Simulation summary

According to DD-r²SCAN, the Zr-Zn pair (ZrAl–ZnAl) in alpha-Al2O3 (global-minimum configuration found for each charge state) (remark: the supercell may bias an open shell's anisotropy; not checked against measurements) has a lowest principal value of the elastic dipole (positive if it expands the crystal) (charge +1, Fermi level at the valence band top) of 25.7 eV, a middle principal value of the elastic dipole (positive if it expands the crystal) (charge +1, Fermi level at the valence band top) of 27.7 eV and a highest principal value of the elastic dipole (positive if it expands the crystal) (charge +1, Fermi level at the valence band top) of 30.4 eV.

According to HSE, the Li-Zr pair (Li_i–Zr_Si) in α-quartz O2Si (P3221) (global-minimum configuration found for each charge state) (remark: not checked against measurements) has a lowest principal value of the elastic dipole (positive if it expands the crystal) (charge +1, Fermi level at the valence band top) of 0.1 eV, a middle principal value of the elastic dipole (positive if it expands the crystal) (charge +1, Fermi level at the valence band top) of 1.5 eV and a highest principal value of the elastic dipole (positive if it expands the crystal) (charge +1, Fermi level at the valence band top) of 11.2 eV.